## LaAg$_3$Zn$_2$ [P6$_3$/mmc]
DFT-PBEsol results
V/N: 19.5 Å³/atom

## NiBiTe [Pmn21]
DFT-r2SCAN results
V/N: 23.3 Å³/atom

## HfTiAg2 [Cmm2]
r2SCAN+SOC results
V/N: 18.1 Å³/atom

## YbNiAl [P$\bar{6}$2m]
DFT-PBEsol results
V/N: 17.1 Å³/atom